## GaIn3Rh4 (space group Im-3m)
r²SCAN+rVV10 results
crystallographic density Dx: 10.99 g/cm³
energy above the convex hull of competing phases: 51 meV per atom
cohesive energy: 4.82 eV/atom
N(EF): 0.56 per eV per atom

## Cs3Nd(PO4)2 (space group P21/m)
r²SCAN results
crystallographic density Dx: 5.08 g/cm³
energy above the convex hull of competing phases: -18 meV per atom

## RhY2Si2 (space group C2/m)
r²SCAN results
crystallographic density Dx: 5.70 g/cm³
energy above the convex hull of competing phases: -4 meV per atom
cohesive energy: 5.64 eV/atom
N(EF): 0.40 per eV per atom

## RhNi2Ta (space group I4/mmm)
r²SCAN+rVV10 results
crystallographic density Dx: 13.05 g/cm³
energy above the convex hull of competing phases: 47 meV per atom
cohesive energy: 6.36 eV/atom
N(EF): 0.50 per eV per atom

## Sc2MoO6 (space group P42/mnm)
r²SCAN+U results
crystallographic density Dx: 4.45 g/cm³
energy above the convex hull of competing phases: 44 meV per atom

## Zn2La2O5 (space group Pnma)
r²SCAN+rVV10 results
crystallographic density Dx: 6.58 g/cm³
energy above the convex hull of competing phases: 46 meV per atom
cohesive energy: 5.67 eV/atom

## Al7Cu2Ru (space group P4/mnc)
r²SCAN results
crystallographic density Dx: 4.59 g/cm³
energy above the convex hull of competing phases: 18 meV per atom
cohesive energy: 4.27 eV/atom
N(EF): 0.22 per eV per atom

## Mg3SeS2 (space group Cc)
r²SCAN results
crystallographic density Dx: 2.52 g/cm³
energy above the convex hull of competing phases: 25 meV per atom
cohesive energy: 3.84 eV/atom

## CuIn4 (space group Im-3m)
r²SCAN+rVV10 results
crystallographic density Dx: 7.32 g/cm³
energy above the convex hull of competing phases: 89 meV per atom
cohesive energy: 2.90 eV/atom
N(EF): 0.40 per eV per atom

## OsTb3Cl3 (space group P21/m)
r²SCAN+rVV10 results
crystallographic density Dx: 6.85 g/cm³
energy above the convex hull of competing phases: 56 meV per atom
N(EF): 0.28 per eV per atom

## Ca4Te3Se (space group P-4m2)
r²SCAN+rVV10 results
crystallographic density Dx: 3.56 g/cm³
energy above the convex hull of competing phases: 302 meV per atom
cohesive energy: 4.11 eV/atom

## V2HfO6 (space group P42/mnm)
r²SCAN+U results
crystallographic density Dx: 6.49 g/cm³
energy above the convex hull of competing phases: 51 meV per atom

## BaIn2Bi (space group Cmcm)
r²SCAN+rVV10 results
crystallographic density Dx: 7.06 g/cm³
energy above the convex hull of competing phases: 50 meV per atom
cohesive energy: 3.10 eV/atom
N(EF): 0.39 per eV per atom

## InMoO4 (space group Cmmm)
r²SCAN+U results
crystallographic density Dx: 6.31 g/cm³
energy above the convex hull of competing phases: 8 meV per atom

## SnHgAg2Se4 (space group I-4)
optB86b-vdW results
crystallographic density Dx: 6.25 g/cm³
energy above the convex hull of competing phases: 30 meV per atom
measured: SnHgAg2Se4 (orthorhombic, Pmn21): density 6.523 g/cm³ (calculated from X-ray data)

## Pr2SiO4CN2 (space group P-1)
r²SCAN+rVV10 results
crystallographic density Dx: 5.12 g/cm³
energy above the convex hull of competing phases: -31 meV per atom